DFT results

formula	symmetry	system	theory	result
GaBS2	P-6m2, #187	neutral missing boron atom, 32-atom cell	PBE0	theoretical widest gap near the Fermi level 0.456 eV; theoretical gap between filled and empty levels 0.000 eV; net spin moment of the cell 1 μB; largest spin moment on one atom 0.241 μB
ZrTaSnSe6	-	atomically thin sheet	PBE	density of states within about 0.4 eV of the Fermi level 0.288 states/eV per atom
(11-20) MoIr surface	P-6m2, #187	5.5 Å film	PBEsol	mean distance to the nearest neighbour 2.589 Å; distance between the film's outermost nuclei 3.799 Å; shortest distance between two atoms 2.584 Å
(11-20) rhombohedral GeTe surface	-	16.6 Å film	PBE	theoretical smallest direct gap 0.604 eV